Calculations on the ligand transfer F* + SiCl(CH3)3 → Cl* + SiF(CH3)3, which hands Cl to a top Sc atom (originally bonded to 5 F) on (100) ScF3 at the fivefold site (1.62 nm² surface cell) with ωB97M-V//r2SCAN+rVV10 (remark: r2SCAN+rVV10 missed its lab check on barriers; a more strongly bound state lies off this path) yield a maximum energy climb along the path through desorption, from any state to a later one of 0.85 eV. Calculations on a shorted metal-ferroelectric-metal structure of Pca2_1 HfO2(001) with Ti-terminated TiN(111) as top and bottom electrodes (8 cation planes thick, rock-salt TiN strained to fit the film, abrupt single-domain model, polarization counted from cubic fluorite, with 1/2 O removed and 1/2 N added for each outermost cation at its top interface, polarized away from the top interface) with LDA on r2SCAN+rVV10 geometries (remark: not checked against measurements) yield a Φ_n(top interface) − Φ_n(stoichiometric top interface) of 0.40 eV. With r²SCAN, we obtain for diffusion of interstitial Ca in cassiterite (tin dioxide) (path: the lowest for long-range travel along one line, charge +2) (remark: not checked against measurements) a diffusion barrier of 0.20 eV, a volume of migration, defined as +∂E_m/∂p of 0.1 Å3, a slope of migration energy vs. tensile biaxial strain in the (001) plane of -35 meV/% and a strain sensitivity of the diffusion (migration) barrier, ∂E_m/∂ε, uniaxial stress along [100], tension positive of -7 meV/%. Calculations on a surface Hf atom (bonded to 5 O, and to F of the adsorbate; 0.9 Å below the adsorbate-free surface's top heavy atom) beside intact adsorbed WF6 on clean monoclinic HfO2(001) surface (surface coverage 0.95 nm⁻²) with r2SCAN ΔSCF on r2SCAN+rVV10 geometries (remark: its lab check passed, but had no case like this; the surface is metastable, as it has a lower form; at best metastable, as a reacted form is lower; a bond of the surface opens; less sure for a transition metal in a compound) yield a Hf 4f7/2 CLS relative to the substrate component of 0.12 eV, a Hf 4f7/2 XPS shift due to initial-state effects, measured from the substrate's own peak of -0.05 eV and a final-state component of the Hf 4f7/2 CLS (referenced to the substrate line) of 0.17 eV. With PBEsol on HSE06 geometries, we obtain for the S–vacancy complex (S_P–V_Ga) in zinc-blende gallium phosphide (charge 0, spin 1, about C3v symmetry, nucleus: Ga with 4 P at 2.36 to 2.37 Å, 4.63 Å from the atom with the most spin, mean of 3 alike) a spin density integrated over the atom's Voronoi cell of 0.000 electrons. Calculations on the reaction Rh(acac)2* + H* → Rh(acac)* + Hacac* on Al/Rh-terminated RhAl(110) (Hacac: acetylacetone (enol), acac: acetylacetonate) with rev-vdW-DF2 (remark: the saddle is only one stage's, and another may be higher; a lower path, on which other bonds change too, may exist; the barrier may be far too high, as the path may not begin at the reactant's lowest pose; DFT didn't follow the whole path) yield a breaking Rh-O bond distance at the TS of 2.03 angstrom, a r(O···H) of the newly forming bond in the transition structure of 1.18 angstrom, a rigid-slab imaginary frequency at the first-order saddle point, given as a positive number of 951 cm-1, a net Bader charge on the adsorbate in the activated complex of -0.68 e and a ΔZPE‡ (forward) of 0.02 eV. With BEEF-vdW on rev-vdW-DF2 geometries, we obtain for an ordered monolayer of the carboxylic acid C7H6O2 (R-COOH → RCOO* + ½ H2, R = phenyl) on bare Ti(0001) (remark: not checked against measurements; r2SCAN+rVV10's magnetism here may be an artefact; a small difference, which magnifies errors; at one density or more, a carboxylate has bent over, and binds through its carbon too; at one density or more, without spin, though the layer may be magnetic) a reaction energy per additional molecule as coverage goes from 3.37 to 3.85 nm⁻² (negative if favourable) of -3.6 eV and a reaction energy per additional molecule as coverage goes from 3.85 to 4.49 nm⁻² (negative if favourable) of -4.7 eV. With HSE06 + transition-state theory with a kT/h prefactor, we obtain for an O vacancy near the interface of amorphous SiO2 on β-Ga2O3(-201) (5.1 Å into the amorphous SiO2 from interface 1, total charge 0, reaction: Si-Si + H2 → Si-H + H-Si) (remark: one path at one site in one model; the reactants have a lower arrangement; not checked against measurements) an order of magnitude, log10(k/s⁻¹), of the forward rate with zero-point vibrational energy correction at 125 °C of -9.5 and an order of magnitude, log10(k/s⁻¹), of the forward rate with zero-point vibrational energy correction at 400 °C of -0.1. With r²SCAN, we obtain for antipolar o-HfO2 (Pbca) with 6.25% of cation sites occupied by Al and 6.25% by Ta (epitaxial constraint: polar phase (001), biaxial strain -2%, orientation of lowest energy for this phase, 1 SQS, Hf28Al2Ta2O64) (remark: not checked against measurements) a calculated band gap (counting any defect levels) of 4.10 eV. With rev-vdW-DF2, we obtain for CH3CO adsorbed on Al/Cu-terminated η2-CuAl(001) (axes b < c < a) a shortest adsorbate-to-substrate C–Al bond distance of 2.04 angstrom, a shortest adsorbate-to-substrate O–Al bond distance of 1.88 angstrom, a length of the longest C-H bond within the adsorbed species of 1.11 angstrom, a C–C bond distance in the adsorbate of 1.50 angstrom and an intramolecular C–O bond length of the adsorbed species of 1.29 angstrom. Calculations on the aqueous conversion of [Fe(NH2OH)2(H2O)4]²⁺ (octahedral, quintet, ligand bound by 1 O on N and 1 amine N, protonated at O on N and amine N) to [Fe(NH2OH)2(H2O)4]²⁺ (octahedral, quintet, ligand bound by 2 O on N, protonated at amine N ×2) (ligand, in any protonation state: hydroxylamine) with r2SCAN-D4/SMD//B3LYP-D4 with no outer waters (remark: not checked against measurements) yield a ΔG° at 25 °C of 8.6 kJ/mol. Calculations on the reaction Si-H* + SiH2(NMe2)2 → Si-SiH2(NMe2)* + HNMe2 (ligand exchange on a hydrogen-ended surface) on Si(100)-(2×1), with one H on each dimer atom (1.18 nm² cell) with HSE06-D3(BJ)//r2SCAN+rVV10 with a ωB97M-V cluster correction (remark: not checked against measurements; a higher saddle may lie on the way) yield an energy barrier relative to the adsorbed reactants of 1.11 eV, a transition state energy E_TS referenced to the non-interacting reactants of 0.48 eV and a reverse activation barrier from an intermediate of 0.32 eV. Calculations on a Ga vacancy near the interface of SiO2 on the polar faces of GaN (5.9 Å inside GaN from its Ga-polar (0001) interface with SiO2 (interface 1), bonded to 4 N) with HSE06 (remark: one site in one model; a metastable level; the defect moves or rebonds away from this site; a broken-symmetry spin state; this method missed its lab check; includes rebonding) yield an ε_vert(+2→+1) − E_VBM(GaN) of 1.81 eV, an ionic relaxation energy in charge state +1 after a vertical transition from charge state +2 of 0.81 eV and a mass-weighted distortion ΔQ (+2/+1) of 11.9 amu^½ Å. With rev-vdW-DF2, we obtain for the reaction SiHCl3* → SiHCl2* + Cl* on Ni-terminated δ-Ni2Si(100) (axes b < a < c) precovered with 2.9 PF3 per nm² (1.05 nm² cell) (remark: not checked against measurements; the layer rearranges into a higher form than its reference, and a lower one may exist; an adsorbed state may be short-lived; it may split as it lands) a reaction energy relative to isolated adsorbed species, without coadsorbate interactions of -0.71 eV. Calculations on a Zn atom (bonded to 3 O; to 4 O without the defect; 3.11 Å from the defect) at an O vacancy holding one H (charge +1; as H on metal; the missing O was bonded to 4 Zn; nearest metals Zn at 1.9 Å, Zn at 2.0 Å, Zn at 2.1 Å, Zn at 2.1 Å and Zn at 3.5 Å) in amorphous In-Zn-O with In:Zn = 1:5 with LAK on r2SCAN geometries (remark: such values missed their lab check; a learned potential made the glass) yield an electric quadrupole interaction constant C_Q(⁶⁷Zn) of 57.9 MHz. With PW6B95-D3(BJ)//ωB97X-D3(BJ), we obtain for the precursor complex in the gas-phase ligand metathesis of HfHCl3 with BH3 giving HfH2Cl2 and BH2Cl (total electron spin 0) (remark: not checked against measurements) a relative enthalpy ΔH at 298 K (isolated reactants taken as zero) of -220.7 kJ/mol. With DD-PBE0 + transition-state theory with r2SCAN prefactors, we obtain for interstitial hydrogen in amorphous indium hafnium zinc oxide (In:Hf:Zn = 3:1:2) (145-atom cell, configuration 5) (remark: a learned potential made the glass; the activation energy is too high, to judge by measurements on In-Ga-Zn oxides) a log10 of the defect diffusion coefficient in cm²/s at 100 °C, with the Fermi level at the CBM and trapping at charge -1 of -22.0, a log10 of the defect diffusion coefficient in cm²/s at 200 °C, with the Fermi level at the CBM and trapping at charge -1 of -17.7, a log10 of the defect diffusion coefficient in cm²/s at 300 °C, with the Fermi level at the CBM and trapping at charge -1 of -14.9 and a log10 of the defect diffusion coefficient in cm²/s at 400 °C, with the Fermi level at the CBM and trapping at charge -1 of -12.9. With transition-state theory on HSE06-D3(BJ)//r2SCAN+rVV10, we obtain for the ligand transfer F* + SiHCl(CH3)2 → Cl* + SiHF(CH3)2, which hands Cl to a top Ga atom (originally bonded to 3 N and 3 F) on GaN(0001) with 0.75 ML F (relative to top-layer Ga) (1.40 nm² surface cell) (remark: r2SCAN+rVV10 missed its lab check on barriers; a barrierless path may exist; a higher saddle may lie on the way; the polar slab has an unscreened field; the products lie above the transition state) a log10 k_ads→TS (s⁻¹) at 150 °C, adsorbed state as reactant of 4.2, a log10 k_ads→TS (s⁻¹) at 250 °C, adsorbed state as reactant of 5.8 and a log10 k_ads→TS (s⁻¹) at 350 °C, adsorbed state as reactant of 6.8. Calculations on the etch step (*Ge)SiHF2 → *GeH + SiF2(g) (SiF2 leaving) on Ge(111), with one H on each top Ge atom (1.25 nm² cell) with r2SCAN+rVV10 (remark: its k-points omit Γ, so the gap may be too wide) yield an E_LUMO − E_vac of the slab (after the step, any gaseous product desorbed) of -3.21 eV. With r²SCAN, we obtain for C dangling bond back-bonded to three C atoms near the SiO2/diamond(111) interface (0.7 Å into the diamond from interface 1, total charge 0, reaction: C• + H2 → C-H + H) (remark: one path at one site in one model; not checked against measurements) an E_IS − E(DB⁰) − E(H2, gas) of 0.01 eV, an energy at the top of the minimum-energy path relative to the unreacted neutral dangling bond and isolated H2 of 0.55 eV, an energy of the reaction-path end point relative to the neutral dangling bond and H2 at infinite separation of 0.10 eV and a total-energy change from separated reactants to separated products of 0.20 eV. Calculations on an In atom (bonded to 5 O; to 6 O without the defect; 2.99 Å from the defect) at an O vacancy (charge +2; the missing O was bonded to 2 In and 1 Zn; nearest metals In at 2.1 Å, Zn at 2.4 Å, In at 3.0 Å, Zn at 3.0 Å and In at 3.2 Å) in amorphous In-Zn oxide (In:Zn = 2:1) with LAK on r2SCAN geometries (remark: such values missed their lab check, which had only other elements; a learned potential made the glass; includes a lasting rearrangement of the glass) yield a ¹¹⁵In NQCC (C_Q) of -164 MHz. With r2SCAN on r2SCAN+rVV10 geometries, we obtain for the reaction Zn-O + HCl → Zn-Cl + H-O of one molecule with one Zn-O bond in glassy InGaZnO4 (minimum encountered when sampling such bonds) (remark: the same calculation in r2SCAN+rVV10 missed its lab check on reaction energies; a learned potential made the glass; the search is unsure in glasses with a metal; the attacked bond doesn't fully break) an E(product) − E(empty glass) − E(free molecule) of -0.73 eV. Calculations on a Fe substitutional on Zr in tetragonal zirconia with r2SCAN with HSE06 band edges (remark: a further charge may be stable; a charge may not be stable; this method missed its lab check) yield a lowest charge state that is stable of -4 e. With RPBE//r2SCAN+rVV10, we obtain for the reaction 1/2 Br2(g) → Br(surface) on Br-covered Mo(100) at a coverage of 5.1 Br atoms/nm², starting from the clean surface (0.79 nm² surface cell) (remark: r2SCAN+rVV10 missed its lab check; r2SCAN+rVV10's magnetism here may be an artefact) an average reaction energy from zero to this coverage of -2.52 eV and an interval-averaged reaction energy (coverage from 2.5/nm² to the current coverage) of -2.48 eV. With transition-state theory on RPBE//r2SCAN+rVV10, we obtain for the reaction NH3 → NH2* + H* (dissociative adsorption) on unpassivated W(110) surface (1.13 nm² surface cell) (remark: r2SCAN+rVV10 missed its lab check on barriers) a log10 k_ads→TS (k in s⁻¹) at 100 °C of 0.8, a log10 k_ads→TS (k in s⁻¹) at 200 °C of 3.1, a log10 k_ads→TS (k in s⁻¹) at 300 °C of 4.7 and a log10 k_ads→TS (k in s⁻¹) at 400 °C of 5.8. Calculations on (Sr, Ta) co-doped monoclinic ZrO2 (P21/c) with 6.25% Sr and 12.5% Ta on the cation sites (zero external stress, random alloy modelled by one Zr26Ta4Sr2O64 SQS) with HSE06 on r2SCAN+rVV10 geometries (remark: not checked against measurements) yield a calculated band gap (counting any defect levels) of 5.05 eV. With ωB97M-V//r2SCAN+rVV10, we obtain for the reaction AlI2* + F* + SiI4(g) → AlI3* + SiFI3(g) at a top Al atom (originally bonded to 6 F) on α-AlF3(01-12) at the hexacoordinated surface site (1.92 nm² surface cell) (remark: not checked against measurements; a state may be metastable) a ligand-uptake reaction energy of 1.60 eV. With PBEsol on r2SCAN+rVV10 geometries, we obtain for rock-salt MgO with 2 Ti for Mg and 2 Mg vacancies in 16 formula units (lowest arrangement found, stress-free, space group C2/m, pseudocubic axes a ≤ b ≤ c) (remark: not checked against measurements) a site-averaged aa component of the Mg Born effective charge tensor of 2.04 e, a mean Born charge of magnesium in the b direction of 2.02 e, an average dynamical effective charge of magnesium in the c direction of 2.01 e, a site-averaged aa component of the Ti Born effective charge tensor of 4.79 e, a mean Born charge of titanium in the b direction of 4.67 e and an average dynamical effective charge of titanium in the c direction of 4.42 e. Calculations on SiH4 adsorbed on the Ni/Si-terminated (111) surface of NiSi precovered with 1.9 Me-amd per nm² (1.54 nm² cell, Me-amd: N,N'-dimethylacetamidinate) with rev-vdW-DF2 (remark: an adsorbed state may be short-lived; the search may have missed a lower arrangement of the layer) yield a length of the longest Si-H bond within the adsorbed species of 1.50 angstrom. Calculations on an O atom (bonded to 1 In and 2 Ga; 2.83 Å from the defect) at an O vacancy with one H 2.8 Å away (charge -1; as H on metal; the missing O was bonded to 2 In, 1 Ga and 1 Zn; the metals nearest to the vacant site are In at 1.5 Å, In at 2.1 Å, Zn at 2.2 Å, Ga at 2.2 Å and Ga at 3.4 Å) in amorphous multicomponent oxide with In, Ga and Zn cations in a mole ratio of 3:1:2 with r²SCAN (remark: not checked against measurements; a learned potential made the glass; metals trap two of the electrons, and in HSE06 such forms are almost never as stable as charge +1; without the cell's charged background, about 0.2 eV higher per unit of positive charge; with the core hole its sign may differ) yield an initial-state chemical shift of the O 1s binding energy from its mean in the defect-free film of 0.14 eV and an O 1s binding energy shift without final-state effects, relative to the same atom in the absence of the defect of -0.05 eV. Calculations on the reaction Ti(CH3CH(CH3)O)4* → Ti(CH3CH(CH3)O)3* + CH3CH(CH3)O* on Si/Ti-terminated Ti5Si3(0001) with optB88-vdW//rev-vdW-DF2 (remark: this method puts whole depositions too far uphill; the program warned about an electronic state) yield a reaction energy relative to isolated adsorbed species, without coadsorbate interactions of -1.54 eV. Calculations on a Ga atom (bonded to 4 O; 2.73 Å from the defect) at an O vacancy holding one H (charge +1; as H on metal; the missing O was bonded to 1 In and 2 Ga; nearest metals Ga at 1.6 Å, In at 2.3 Å, Ga at 2.7 Å, Ga at 2.9 Å and Ga at 3.2 Å) in amorphous In-Ga oxide (In:Ga = 1:5) with HSE06 on r2SCAN geometries (remark: such values missed their lab check; a learned potential made the glass; includes a lasting rearrangement of the glass) yield a NQCC C_Q for Ga-71 of 17.1 MHz.